{"compound": "monoclinic LiAsO3", "space_group": "C2/c", "method": "HSE06 hybrid DFT", "net magnetization [μB per atom]": 0.00}
{"compound": "trigonal BaAl2Ti2O8", "space_group": "P-3", "method": "HSE06 hybrid DFT", "net magnetization [μB per atom]": 0.00}
{"compound": "chalcopyrite InGaP2", "method": "r2SCAN+rVV10", "net magnetization [μB per atom]": 0.00}
{"compound": "tetragonal Y4BiTe7", "space_group": "P-4m2", "method": "r2SCAN+rVV10", "net magnetization [μB per atom]": 0.00}
{"compound": "trigonal Mg2PbBi2", "space_group": "P-3m1", "method": "optB86b-vdW", "net magnetization [μB per atom]": 0.00}
{"compound": "monoclinic CaLaMnTaO6", "space_group": "Pc", "method": "r2SCAN+U", "net magnetization [μB per atom]": 0.00}
{"compound": "orthorhombic Nb8Ru", "space_group": "Fmmm", "method": "r2SCAN+rVV10", "net magnetization [μB per atom]": 0.00}
{"compound": "Li2ZnGeO4", "space_group": "Pc", "method": "r2SCAN+rVV10", "net magnetization [μB per atom]": 0.00}
{"compound": "tetragonal NaLa4S5", "space_group": "I4/m", "method": "r2SCAN+U", "net magnetization [μB per atom]": 0.00}
{"compound": "tetragonal CaPdBi2", "space_group": "P4/nmm", "method": "r2SCAN meta-GGA", "net magnetization [μB per atom]": 0.00}
{"compound": "orthorhombic Ti3GeO8", "space_group": "C222", "method": "r2SCAN meta-GGA", "net magnetization [μB per atom]": 0.00}
{"compound": "Na2ZnV2O7", "space_group": "P-421m", "method": "r2SCAN+rVV10", "net magnetization [μB per atom]": 0.00}
{"compound": "spinel MgSc2Te4", "method": "r2SCAN+rVV10", "net magnetization [μB per atom]": 0.00}
{"compound": "tetragonal CdZnSn2As4", "space_group": "I-4", "method": "r2SCAN+rVV10", "net magnetization [μB per atom]": 0.00}
{"compound": "rhombohedral Y2TeI2", "space_group": "R-3m", "method": "r2SCAN+rVV10", "net magnetization [μB per atom]": 0.00}
{"compound": "tetragonal Ag5B3", "space_group": "I4/mcm", "method": "r2SCAN meta-GGA", "net magnetization [μB per atom]": 0.00}